crystal & space group & case & functional & remark & result \\
\hline
gas-phase abstraction Ru(η4-C4H6)(η6-C6H5Et) + F → Ru(cyclo[C(CHCH$_{3}$)CHCHCHCHCH])(CH$_{2}$CHCHCH$_{2}$) + HF & - & PhEt: ethylbenzene & r2SCAN-D4//ωB97X-D3(BJ) & the same calculation in ωB97M-V missed its lab check on activation energies & 298 K activation enthalpy for the doublet channel measured from the separated-reactant asymptote -205.2 kJ mol⁻¹ \\
Ruddlesden-Popper Ba4Hf3O10 & - & (001) film at 0% biaxial strain, space group I4/mmm, the ideal Ruddlesden-Popper cell's axes a ≤ b & PBEsol on r2SCAN+rVV10 geometries & not checked against measurements & average Born effective charge of Ba along the a axis 2.67 e; mean Born charge of barium in the b direction 2.67 e; average dynamical effective charge of barium in the c direction 2.87 e; average Born effective charge of Hf along the a axis 5.79 e; mean Born charge of hafnium in the b direction 5.79 e; average dynamical effective charge of hafnium in the c direction 5.52 e \\
intermediate in the gas-phase exchange of ligands between Hf(CH$_{3}$O)$_{4}$ and SiH$_{2}$Cl$_{2}$ to give Hf(CH$_{3}$O)$_{3}$Cl and SiH$_{2}$ClOCH$_{3}$ & - & S = 0, new bonds formed and old bonds not yet broken & ωB97M-V//ωB97X-D3(BJ) & not checked against measurements & H$_{rel}$ (298 K, separated reactants as zero) -38.0 kJ mol⁻¹ \\
a Si dangling bond (backed by three Si) near the interface of Al2O3 on Si(001) & - & 0.5 Å into the Si from interface 2, the lower (001) face of Si against Al2O3, total charge 0, reaction: Si• + HCl → Si-Cl + H & HISS & one path at one site in one model; an end point may not be fully relaxed; not checked against measurements & reaction energy referenced to isolated reactants, with the products fully separated 0.41 eV \\
a (111) superlattice of rock-salt MgO and CaO & - & 3 and 1 cation planes in turn, stress-free, space group R-3m & DFT-PBEsol & not checked against measurements & lowest optical phonon frequency ω(Γ) for the 32-atom cell with no LO-TO correction 152 cm⁻¹; maximum zone-center optical frequency ω$_{max}$ for the 32-atom cell excluding LO-TO splitting 633 cm⁻¹ \\
reaction HF + GeH(OH)(SiH$_{3}$)$_{2}$ → H$_{2}$O + GeHF(SiH$_{3}$)$_{2}$ in aqueous solution & - & pure water as a continuum only, non-dissociated solutes at 1 mol/L & PBE0-D3(BJ)/SMD//B3LYP-D4 & checked against only a few measurements; the continuum hydrates HF too weakly & Gibbs free energy of reaction at 25 °C -28.9 kJ mol⁻¹ \\
wurtzite gallium nitride & - & K$_\text{Ga}$ defect, charge +1, spin 3/2, about Cs symmetry, nucleus: N with 3 Ga at 1.94 to 1.96 Å and 1 K at 2.36 Å, with the most spin, mean of 3 alike & hybrid DFT (HSE06) & a state with opposed spins is lower; the ground state is unsure & a$_{iso}$(¹⁴N) 10.1 MHz; ¹⁴N anisotropic hyperfine constant b (A∥ = a + 2b) 13.0 MHz; C$_{Q}$(¹⁴N) 4.09 MHz; quadrupole asymmetry parameter 0.03; Voronoi atomic spin population ρ 0.826 electrons; l = 0 projected spin population in the atom's PAW sphere 0.021 electrons \\
hafnon (hafnium silicate) & - & Bi$_\text{Si}$ defect & DD-RSH-CAM & spin-orbit coupling matters here, and is left out; this method missed its lab check & donor level (+/0) above E$_{v}$ 3.80 eV; donor level (+/0) below E$_{c}$ 5.09 eV; acceptor level (0/−) above E$_{v}$ 4.25 eV; acceptor level (0/−) below E$_{c}$ 4.64 eV; transition level (−/4−) above E$_{v}$ 7.66 eV; transition level (−/4−) below E$_{c}$ 1.23 eV \\
NbAl$_{3}$ (niobium trialuminide) & I4/mmm & solute Na atoms, rich limits from the elemental reference phases or the onset of spontaneous vacancy formation, neglecting secondary compound phases & PBEsol on r2SCAN geometries & the same calculation in r2SCAN missed its lab check; this route is in doubt & activation energy for Al-vacancy-mediated diffusion at equilibrium under Nb-rich conditions, referenced to the most stable site 3.03 eV; activation energy for Al-vacancy-mediated diffusion at equilibrium under Al-rich conditions, referenced to the most stable site 4.76 eV \\
reaction SiF$_{3}$-OZr(OH)$_{3}$ + OH⁻ (aqueous Si–O cleavage, Zr silicate cluster model) & - & microsolvated by 3 extra waters, 1 mol/L etchant, associative route, not the most favorable path found & r2SCAN-D4/SMD//B3LYP-D4 & this method missed its lab check; the metal has fewer neighbors than in many solids, so may react far more easily than its film; the metal may hold too few waters; forms with a further bridge, which can be much lower, were left out & maximum Gibbs energy rise from the reactants or any minimum to a later transition state at 25 °C 58.4 kJ mol⁻¹ \\
Si$_{4}$O$_{5}$N$_{2}$-covered Si(001) & - & O atom (bonded to 2 Si at 1.62 Å with an angle of 175°; 4.9 Å from the defect's centre; 0.5 Å into the amorphous Si4O5N2 from the interface) at an O vacancy (charge 0; 4.7 Å into the amorphous Si4O5N2 from the interface) in a stack & r2SCAN ΔSCF on HSE06 geometries & atoms' shifts narrowly missed their lab check; one small model of the interface & O 1s core-level shift relative to the same atom in the defect-free structure -0.08 eV \\
thermal ALD of Rh on Rh(211) from Rh(EtCp)(chd), then NH3 & - & doses: 10 Pa for 2 s then 100 Pa for 10 s, with 5 s purges, chd: 1,3-cyclohexadiene & a mean-field microkinetic model on rev-vdW-DF2 (worse than guessing on published processes) & this model missed its lab check; every site acts as a step edge in the model; the precursor already loosens a ligand as it lands; the model has no sink for the precursor's carbon, so any that stays limits growth; self-limited growth & net growth per cycle (GPC) of Rh at 400 °C 1.8 atoms/nm² \\
α-cristobalite SiO$_{2}$(101) with a single-silanol surface concentration of 4.9 × 10¹⁴ cm⁻² & - & reaction O-H* + BCl3 + H2O → O-BCl2* + HCl + H2O (first ligand exchange), periodic cell with a 1.63 nm² cross section & rev-vdW-DF2//r2SCAN+rVV10 & not checked against measurements & E$_{coads}$ of both molecules prior to reaction, negative for binding -1.42 eV; net energy change from isolated reactants to isolated products -0.59 eV; net energy change from isolated reactants to isolated products at the most favorable site examined -0.63 eV; energy of the adsorbed products relative to the separated reactants, prior to desorption -1.29 eV; energy of desorption of both gaseous products 0.70 eV \\
hydroxylated m-HfO$_{2}$($\bar{1}$11) with 2.3 terminal and 2.3 bridging OH groups per nm² & - & band of the Hf-O stretch of O bonded to two Hf (one mode per cell) at the reacting site after the step O-H* + O-HfCl3* → (O)2HfCl2* + HCl (earlier: HfCl4 binds at O-H and loses Cl as HCl), lateral cell size 1.3 nm² & r2SCAN+rVV10 & such values missed their lab check in r2SCAN+rVV10; the product may have lower forms; less sure, as it couples to atoms that were held & harmonic vibrational frequency 441 cm⁻¹; ω$_{harm}$ (D in place of H) 441 cm⁻¹ \\
bilayer of GaSe-type GaInS2 (S-Ga-In-S from the bottom) on SnS2 in AbC AccA stacking & - & bottom-up stacking notation, uppercase anions, strained into a commensurate 1×1 cell & DFT (LDA) & not checked against measurements & valence band maximum with respect to the top-surface vacuum level -6.652 eV; CBM vs. vacuum (top surface) -5.747 eV \\
B-niobium pentoxide & C2/c & N$_\text{i}$ defect & G₀W₀@r2SCAN + r2SCAN relaxation energies & a lower state may be missing; the guest may have taken a host atom's site; an unsure finite-size correction; the host's gap is unsure; a doubtful quasiparticle; not converged with the cell's size; not checked against measurements & transition level (5+/3+) above E$_{v}$ 1.72 eV \\
wurtzite aluminum nitride & P6$_{3}$mc & nearest-neighbor Hf$_\text{Al}$–V$_\text{N}$ pair, net spin moment: 0 μB for charge +2, 1 μB for charge +1 & DD-r2SCAN & the pair isn't bound at some charges; from an extrapolated curve; such barriers missed their lab check, and real ones can be far lower & classical electron-capture energy barrier from the crossing of the configuration-coordinate curves, initial charge +2 2.13 eV \\
C & Fd-3m & Zr on C's site, charge -1, spin 1/2, about D2d symmetry, nucleus: C with 3 C at 1.48 to 1.49 Å and 1 Zr at 1.93 Å, 1.93 Å from the atom with the most spin, mean of 4 alike & DD-PBE0 on HSE06 geometries & - & ¹³C Fermi contact term a -8.80 MHz; ¹³C anisotropic hyperfine parameter b (A∥ = a + 2b) -0.53 MHz; Voronoi atomic spin population ρ 0.026 electrons \\
monoclinic zirconia & P2$_{1}$/c & nearest-neighbor Ge$_\text{Zr}$–Si$_\text{Zr}$ pair, ground-state structure at each charge state q & hybrid DFT (HSE06) & not checked against measurements & formation energy change ΔE$_{form}$ at the VBM for defect charge -2 and a -1.5% hydrostatic change in cell volume 271 meV; formation energy change ΔE$_{form}$ at the VBM for defect charge -2 and a +1.5% hydrostatic change in cell volume -227 meV; change in defect formation energy at -2% biaxial strain in the (001) plane for charge state -2, with the Fermi level at the VBM 105 meV; change in defect formation energy at +2% biaxial strain in the (001) plane for charge state -2, with the Fermi level at the VBM -265 meV; ΔE$_{f}$ (q = -2, E$_{F}$ = E$_{VBM}$) at -1% strain under uniaxial stress along [100] 126 meV; ΔE$_{f}$ (q = -2, E$_{F}$ = E$_{VBM}$) at +1% strain under uniaxial stress along [100] -122 meV \\
one Pd atom filling a single Sc vacancy in the top atomic layer of the Sc-terminated (010) facet of ScSi & - & c < a < b setting & r2SCAN+rVV10 on rescaled rev-vdW-DF2 geometries & the same calculation in rev-vdW-DF2 missed its lab check on pure metals & substitutional formation energy E$_{form}$ (Pd supplied by solid palladium, Sc removed to solid scandium) 0.99 eV; segregation energy ΔE$_{seg}$ referenced to a like site 4.8 Å beneath the surface (negative values favour this site) -0.72 eV \\
the reaction Hf(cyclo[CCHCHCHCH])(Cp)* → Hf(Cp)* + cyclo[CCHCHCHCH]* on Si-terminated HfSi(210) (axes b < c < a) & - & - & optB88-vdW//rev-vdW-DF2 & this method puts whole depositions too far uphill & reaction energy with each species adsorbed separately 0.29 eV \\
C on Si's site with added F near the interface of SiO2 on the polar faces of 4H-SiC & - & 0.8 Å into the 4H-SiC from interface 1, the Si face, (0001), of 4H-SiC against SiO2 & TASK & one site in one model; one charge is only metastable; the same calculation in HSE06 missed its lab check & ε(0/-1) − E$_{VBM}$, 4H-SiC 3.74 eV \\
AsH$_{3}$ adsorption on hydroxylated hexagonal La$_{2}$O$_{3}$(0001), OH coverage 10.0 nm⁻² & - & intact molecule, surface coverage 0.83 nm^-2 & ωB97M-V//r2SCAN+rVV10 & not checked against measurements; one of several forms of this termination; the surface is metastable, as it has a lower form; a bond of the surface opens & binding energy to the surface (negative if bound) -0.38 eV \\
Mo (molybdenum) & Im$\bar{3}$m & H_i–H_i defect pair, supercell of 108 sites, d(H–H) = 3.14 Å, no host neighbors in common, CN(H–Mo) = 4 each & PBEsol on rescaled r2SCAN geometries & not checked against measurements & binding energy of the complex (positive if association is favoured) 0.022 eV \\
SiH2Cl2 adsorbed on Co/Si-terminated CoSi(100) precovered with 4.3 PF3 per nm² & - & 1.17 nm² cell & RPBE//rev-vdW-DF2 & the same calculation in rev-vdW-DF2 missed its lab check on clean surfaces & ΔE$_{ads}$ (negative for stable adsorption) 0.59 eV \\
amorphous Al$_{2}$O$_{3}$ with a surface OH density of 7.2 nm⁻² & - & C atom (bonded to 3 H and C; one of 9 alike) of intact adsorbed Ta(NtBu)(NEt2)3, adsorption density 0.45 nm⁻² & r2SCAN ΔSCF on r2SCAN+rVV10 geometries & its lab check passed, but had no case like this; one small patch, and a learned potential made the glass; the surface is metastable, as it has a lower form; at best metastable, as a reacted form is lower & BE(C 1s) relative to E$_{vac}$ of the surface prior to adsorption (single-line experimental calibration) 289.47 eV \\
(111) surface of iridium with 25% of its fcc hollows occupied by oxygen in a 2×2 superstructure & - & surface Ir atom (bonded to O and 9 Ir, and to Cr of the adsorbate; 1.2 Å below the adsorbate-free surface's top heavy atom; one of 2 alike) beside reacted Cr(CO)6 (split into C4CrO4 (on Ir), CO2 (with O from the slab, with no bond to the surface) and CO (on Ir)), adsorption density 0.98 nm⁻² & r2SCAN+rVV10 & other products may be lower & Ir–O bond length 2.05 angstrom; length of the shortest iridium–iridium bond 2.63 angstrom; longest Ir-Ir bond distance 2.82 angstrom; substrate–adsorbate bond distance d(Ir–Cr) 3.02 angstrom \\
amorphous In-Ga-Zn oxide (In:Ga:Zn = 2:1:3) & - & O atom (neighbours In at 2.08 Å (which has 5 O), In at 2.09 Å (4 O), In at 2.18 Å (6 O); 2.61 Å from the defect) at an O vacancy (charge 0; the missing O was bonded to 3 In and 1 Zn; nearest metals In at 1.7 Å, Zn at 1.9 Å, In at 2.5 Å, In at 2.6 Å and In at 3.2 Å) & LAK with a full core hole on r2SCAN geometries & such values missed their lab check; a learned potential made the glass; includes a lasting rearrangement of the glass & O K-edge XAS onset shift vs. the same atom in the defect-free structure -1.23 eV; shift in the center of gravity of the O K-edge absorption relative to the same atom without the defect -0.04 eV \\
β-Si$_{3}$N$_{4}$(0001) with NH$_{2}$ and NH coverages of 6.0 and 6.0 nm⁻² & - & band of the antisymmetric Si-N stretch of NH2 bonded to two Si (one mode per cell) at the reacting site before the step N-MoF5* + N2H4 → N-MoF4(NHNH2)* + HF (earlier: MoF6 binds at N-H and loses F as HF; one surface proton had also moved), lateral cell size 1.5 nm² & r2SCAN+rVV10 & such values missed their lab check in r2SCAN+rVV10; less sure, as it couples to atoms that were held & harmonic vibrational frequency 731 cm⁻¹ \\
sinoite (disilicon dinitride oxide) & - & nearest-neighbor B$_\text{Si}$–C$_\text{N}$ pair, charge 0, atom: Si with 1 O at 1.62 Å, 2 N at 1.71 to 1.72 Å and 1 C at 1.87 Å, 1.9 Å from the defect & HSE06 ΔSCF on r2SCAN geometries & such values missed their lab check; the frozen core may make Si's shifts 10 to 20% too large & ΔE$_{B}$(Si 2p) relative to the perfect crystal -0.11 eV \\
otherwise hydrogen-covered germanium (001)-(2×1) surface & - & reaction CH3* + H* → CH4(g) (recombinative desorption) at neighbouring atoms of two dimers in one row (Ge-CH3 and Ge-H), 2.56 nm² slab cell & HSE06-D3(BJ)//r2SCAN+rVV10 & not checked against measurements & reaction energy including product desorption 1.32 eV; energy change of reaction up to the adsorbed products 1.12 eV; E$_{des}$ of the gaseous product 0.20 eV \\
TiSi$_{2}$(111) surface reaction Ti(CH$_{3}$)Cl$_{3}$* → Ti(CH$_{2}$)Cl$_{3}$* + H* (C54 structure, Si-terminated slab, 5.9 at./nm² of preadsorbed I) & - & simulation cell of 1.36 nm² in the surface plane & harmonic transition-state theory on rev-vdW-DF2 & this method missed its lab check on clean surfaces' barriers; the layer has a lower arrangement that the search missed; the surface itself rearranges; may be too fast, as any rise to the separated fragments isn't counted & log10 of the reactive sticking coefficient at 300 °C, neglecting site blocking by the layer -15.5 \\